Computed values

| Crystal | Case | Functional | Remark | Molecular E_ads, negative for exothermic adsorption [eV] |
|---|---|---|---|---|
| a-SiO2 (4.1 OH/nm²) | tetrakis(dimethylamido)hafnium adsorbed on a full inhibitor layer of trimethoxy(phenyl)silane (bound by SiPh(OMe)3 + H* → SiC8H11O2* + CH4O; 2.1 per nm²), less one molecule per cell,, 1.45 nm² supercell | rev-vdW-DF2//r2SCAN+rVV10 | not checked against measurements; one patch of a glass that a learned potential made; the reference layer relaxed to a lower form; the slab has a lower form | -0.92 |